First-principles data

Crystal; Symmetry; Functional; Mean electron effective mass [m_e]
CsF6PbRb; #149; DFT-r2SCAN; 1.50
F3O2V2; #9; r2SCAN+U; 8.00
CaYAgTe3; P21/m; r2SCAN+rVV10; 0.37
CaCdF4; #123; DFT-r2SCAN; 0.53
GeH2K; #1; DFT-r2SCAN; 0.46
Ag2CaF8Ge; #10; DFT-r2SCAN; 0.58
BaBr9Cs3Mg2; #164; r2SCAN+rVV10; 0.36
trititanium pentaoxide; #1; r2SCAN+U; 4.30
CaBiVO5; P-1; DFT-r2SCAN; 3.40
Bi2FO4Sc; #123; DFT-r2SCAN; 0.29
AgPdAuO4; Imma; DFT-r2SCAN; 3.60
Hg2S4Si; #121; r2SCAN+rVV10; 0.22
AcAlF6; #166; DFT-r2SCAN; 0.45
Ba8Ni6N7; C2/c; DFT-r2SCAN; 3.80
C12H13Br2OP; #9; r2SCAN+rVV10; 6.60
C5H9N3; #19; r2SCAN+rVV10; 6.50
BiCd2Cl8Na; #10; r2SCAN+rVV10; 0.65
CaF5Pt; #15; DFT-r2SCAN; 1.70
Ba3O4Pb; #12; DFT-r2SCAN; 0.84
HfK3Np3S8; #166; r2SCAN+rVV10; 0.41
IO12P3Pb5; #176; DFT-r2SCAN; 0.56
Cs2Rb2HgP2; R-3m; r2SCAN+rVV10; 0.32
As2CaGa2; #194; DFT-r2SCAN; 0.25
aluminium arsenate; #63; DFT-r2SCAN; 0.42